DFT results

According to HSE06 on r2SCAN geometries, Zn_Al at the Al core of the 30° Shockley partial dislocation in aluminum arsenide in F4̄3m, cubic (Burgers vector 1/6⟨112⟩, line along ⟨110⟩, glide plane (111), core structure: glide set, with its core atoms paired along the line, one defect per 16.1 Å of line) (remark: not checked against measurements) has a thermodynamically stable defect charge state at the core, midgap Fermi level of 1 e, a stable q (bulk site, E_F − E_V = E_g/2) of -1 e and a bulk defect level (0/-1) above E_v of 0.12 eV.

According to HSE06 on r2SCAN geometries, interstitial Na at the Te core of the Frank partial of interstitial type in cadmium telluride in F4̄3m, cubic (Burgers vector b = 1/3⟨111⟩, dislocation line ∥ ⟨110⟩, stacking fault plane (111), most stable core found, defect spacing along the line 18.5 Å) (remark: not checked against measurements) has a thermodynamically stable defect charge state at the core, midgap Fermi level of 1 e and a stable q (bulk site, E_F − E_V = E_g/2) of 1 e.

At the HSE06 on r2SCAN geometries level, the Si vacancy at the C core of the Lomer edge dislocation in SiC in F-43m (Burgers vector 1/2⟨110⟩, line along ⟨110⟩, glide plane (001), core structure: 5/7 ring, one defect per 12.3 Å of line) (remark: not checked against measurements; the crystal between the cell's cores is strongly sheared; a neighbour fills the vacancy at the core or in the bulk) shows a thermodynamically stable defect charge state at the core, midgap Fermi level of 1 e, a stable q (bulk site, E_F − E_V = E_g/2) of 2 e, a Fermi level above the bulk VBM at which the defect at the core changes between charge states +1 and 0 of 1.37 eV, a bulk defect level (+2/+1) above E_v of 1.43 eV and a bulk defect level (+1/-1) above E_v of 2.13 eV.

At the HSE06 on r2SCAN geometries level, interstitially incorporated Hf in amorphous InGaZnO₄ (midgap Fermi level) (remark: not checked against measurements; a learned potential made the glass; the cell was lower at charge +3, which isn't counted) shows a most stable charge state of 4 e.

According to HSE06 on r2SCAN geometries, O on As's site at the Ga core of the Frank partial of vacancy type in GaAs in F-43m (Burgers vector 1/3⟨111⟩, line along ⟨110⟩, fault plane (111), lowest core structure found, one defect per 16.0 Å of line) (remark: not checked against measurements) has a thermodynamically stable defect charge state at the core, midgap Fermi level of 1 e, a stable q (bulk site, E_F − E_V = E_g/2) of 1 e and a bulk defect level (+1/-1) above E_v of 0.97 eV.

At the r2SCAN+rVV10 on r2SCAN geometries level, strontium interstitial in amorphous hydrogenated silicon, 10 at.% hydrogen (midgap Fermi level) (remark: not checked against measurements; a learned potential made the glass; no lower charge was tried) shows a most stable charge state of 0.00 e.

At the PBEsol on r2SCAN geometries level, interstitially incorporated V in amorphous Si₃N₄ (midgap Fermi level) (remark: not checked against measurements; a learned potential made the glass; no lower charge was tried; the guest binds to a flaw of the glass in some cells) shows a most stable charge state of 0.00 e.

At the HSE06 on r2SCAN geometries level, N-site S at a c-type TSD in aluminum nitride in P6₃mc, hexagonal (Burgers vector b = [0001], ξ ∥ [0001], most stable core structure found, defect spacing of 10.0 Å along the dislocation line) (remark: not checked against measurements) shows a thermodynamically stable defect charge state at the core, midgap Fermi level of 1 e, a stable q (bulk site, E_F − E_V = E_g/2) of 1 e and a Fermi level above the bulk VBM at which the defect at the core changes between charge states +1 and 0 of 3.77 eV.